With DFT (PBEsol), we obtain for fcc Cu Σ3(112)[1-10] symmetrical tilt grain boundary with H solute (one solute atom per 0.63 nm²) (remark: the same calculation in r2SCAN missed its lab check) a solute trapping energy at the most stable trap site relative to an interstitial site in bulk Cu, negative if trapped of -0.06 eV.